Calculations on a neutral Al vacancy in CaPt3Al2 [P6/mmm] (36-atom cell) with r2SCAN meta-GGA yield an average displacement of first-nearest-neighbor atoms away from the defect site of -0.041 Å and a maximum host-atom displacement of 0.194 Å.
Calculations on a neutral Te-on-Zn antisite in ZnTe [P-3m1] (36-atom cell, Zn-rich) with r2SCAN+D4 yield an E_f of 3.5 eV.
Calculations on Mg3Y3Ir2Al [P31m] with r2SCAN+rVV10 yield a density of states N(E) averaged over approximately EF ± 0.4 eV of 0.575 states/eV per atom.
Calculations on Cd₄Te₅Zn [No. 8] with bond-order (force field) (remark: without LO-TO splitting) yield a maximum zone-center phonon frequency (no LO-TO splitting) of 229 cm⁻¹.
With HSE12, we obtain for a (100)-oriented surface of Ge₂MoTi₂ [No. 127] (slab thickness = 13.2 Å) a density of states N(E) averaged over approximately EF ± 0.2 eV of 0.466 states/eV per atom.
Calculations on a (101) film of MgTi2Ir2 (about 11 Å thick (on the ordered crystal's own axes), with Co for the outermost Ir) with optPBE-vdW yield a density of states N(E) averaged over approximately EF ± 0.2 eV of 0.834 states/eV per atom.
Calculations on Ca₃LaTe₈Y₃ [No. 166] with MS0 yield a density of states N(E) averaged over approximately EF ± 0.4 eV of 0.325 states/eV per atom.
With GGA-PBEsol, we obtain for HfZrS3Te [P2/m] a calculated E_gap (HOMO-LUMO) of 0.000 eV.
Calculations on a (100)-oriented surface of As₂Ga₃In₂Sb₃ [No. 44] (slab thickness = 4.3 Å) with HSE06 hybrid DFT yield a calculated band gap Eg of 1.2 eV.
Calculations on AgAu₄Ga₃La₂ [No. 21] with vdW-DF2 yield a density of states N(E) averaged over approximately EF ± 0.4 eV of 0.608 states/eV per atom.
With r2SCAN meta-GGA, we obtain for BiTiZn [No. 139] a ΔEf of -0.2 eV per atom.
With optB88-vdW, we obtain for Mg substituting for Zn (site 2 of 4) in Hg2Zn4S3Se3 [P1] (1 in 8) (remark: doubtful: it includes the strain energy of another functional's geometry) a ΔE_sub of -1.2 eV.